Simulation summary

BaPdCdGa intermetallic (R3m), with the lattice vectors of BaPdInGa / r2SCAN+SOC / electronic DOS in a window of about ±0.2 eV centered on the Fermi energy 0.558 states/eV per atom / average Fermi velocity 5.264 10⁵ m/s
CuPd (P-6m2) / r2SCAN (remark: without LO-TO splitting) / top zone-centre optical mode 243 cm⁻¹
strontium manganese tin oxide Sr2MnSnO6 (I4/m) / HSE06 / atomic volume 12.0 Å^3/atom
MgSc2Pd3 intermetallic (P4/mmm), uniaxially strained by +3.6% along [110] / mBEEF / theoretical band-gap energy 0.00 eV
magnesium gallium silicide Mg2GaSi (C2) / LDA / atomic volume 18.9 Å^3/atom
Fe5SiAs (P4/mmm) / HSE06 / theoretical band-gap energy 0.00 eV
Fr2AsCl5 (I4mm), +1.5% biaxial strain in the (001) plane, other dimensions held / PBEsol / static ε_r 7.2
Zr4CO3 (Pm-3m) / r2SCAN / heat of formation -2.20 eV/atom
TlF (P4/nmm), at 0.5 GPa / HSE06 / theoretical lowest direct bandgap 3.786 eV
Pb2SiC (P3m1) / r2SCAN / electronic DOS in a window of about ±0.2 eV centered on the Fermi energy 0.454 states/eV per atom
lanthanum nitride (F-43m) / PBEsol (remark: without LO-TO splitting) / top zone-centre optical mode 343 cm⁻¹
Ni3Sn-type lanthanum trialuminide / HSE06 (remark: doubtful) / electronic DOS in a window of about ±0.2 eV centered on the Fermi energy 0.281 states/eV per atom
NaLi2PBr6 (R-3) / PBEsol / Debye temperature from elastic constants 180.8 K
TaZr2W2Mo (Amm2) / PBEsol / polycrystalline longitudinal sound velocity 4.430 km/s / v_t (polycrystal) 2.003 km/s / Debye temperature from elastic constants 258.9 K
InAl7N5P3 (Pm) / MACE-MPA-0 (machine-learned potential) / arithmetic mean of the Voigt and Reuss shear moduli 53.97 GPa / Young's modulus (Voigt–Reuss–Hill average) 142.2 GPa / ν (Hill average) 0.317 / Vickers hardness H_V from an empirical formula 8.150 GPa / polycrystalline longitudinal sound velocity 7.759 km/s / v_t (polycrystal) 4.017 km/s
cesium peroxide (Cmce), under uniaxial strain of +2.25% in the [010] direction, other dimensions fixed / PBEsol / strain energy 1.613 meV/atom / stress along the uniaxial loading direction (positive for tension) 0.886 GPa